Computed values

When hexagonal HoCd₂ (space group P6/mmm, #191) is calculated with DFT (r2SCAN), the interband ε2 (0.5 eV) is 18, the interband ε2 (0.75 eV) is 16, the interband ε2 (1 eV) is 19, the interband ε2 (1.25 eV) is 19, the interband ε2 (1.5 eV) is 21 and the interband ε2 (2 eV) is 11.
We ran DFT (r2SCAN) on tetragonal Ca₂Pd₅Cu₂Ge (space group P4/mbm, #127) and found that its states at the Fermi level per eV per atom of its element (Ca 3d) is 0.17, its states at the Fermi level per eV per atom of its element (Pd 4d) is 0.24, its states at the Fermi level per eV per atom of its element (Cu 3d) is 0.075, its states at the Fermi level per eV per atom of its element (Ge 4s) is 0.076 and its states at the Fermi level per eV per atom of its element (Ge 4p) is 0.79.
We ran r²SCAN+rVV10 shifted to the HSE06 gap on monoclinic Rb₂AcUS₄ (space group P2/m, #10) and found that its refractive index at long wavelengths is 2.37, its electronic permittivity is 5.63, its refractive index at 589 nm is 1.97, its birefringence at long wavelengths is 0.469, its birefringence at 589 nm is 0.208 and its onset of direct absorption at 1 per μm is 1.00 eV.
When tetragonal SrIr₂GaSn (space group P4/nmm, #129) is calculated with DFT (r2SCAN), the field gradient Vzz (Sr) is -0.39 ×10²¹ V/m², the field gradient's asymmetry (Sr) is 0.00, the quadrupole coupling size (Sr) is 2.91 MHz, the highest NQR line (Sr) is 0.485 MHz, the field gradient Vzz (Ga) is 2.06 ×10²¹ V/m² and the field gradient's asymmetry (Ga) is 0.00.
We ran DFT (r2SCAN) on monoclinic CuSbAsO₆ (space group C2/c, #15) and found that its shear modulus is 56.6 GPa, its Young's modulus is 147 GPa, its Poisson ratio is 0.30, its density is 6.06 g/cm³, its hydrostatic bulk modulus is 106 GPa and its universal anisotropy index is 1.9.
When hexagonal TbCd₂ (space group P6/mmm, #191) is calculated with DFT (r2SCAN) (remark: 4f levels left out), the theoretical band gap is 0.00 eV.
We ran DFT (r2SCAN) on BaNiCuSb2 (space group I-4m2) and found that its electrons per atom (filled shells, Sb 5s) is 1.7, its band centre from the Fermi level (filled shells, Sb 5s) is -9.82 eV, its electrons per atom (filled shells, Sb 5p) is 4.1 and its band centre from the Fermi level (filled shells, Sb 5p) is -3.27 eV.
We ran DFT (r2SCAN) on LiAc2Pt4Si3 (space group P-4m2) and found that its mean Bader charge (Li) is 0.85 e, its mean Bader charge (Ac) is 1.78 e, its mean Bader charge (Pt) is -1.47 e and its mean Bader charge (Si) is 0.48 e.
We ran r²SCAN+rVV10 on SrZn (space group P63/mmc) and found that its permittivity at 633 nm (ε1) is -11 and its permittivity at 633 nm (ε2) is 8.1.
When monoclinic Cu₈Zn₂Al (space group C2/m, #12) is calculated with DFT (r2SCAN), the energy of formation is -0.12 eV/atom.
We ran DFT (r2SCAN) on Co2PdSn4 (space group R-3m) and found that its energy of formation is -0.05 eV/atom.
We ran DFT (r2SCAN) on Ba2RhNbO6 (space group Fm-3m) and found that its electrons per atom (filled shells, O 2p) is 5.1 and its band centre from the valence band top (filled shells, O 2p) is -3.45 eV.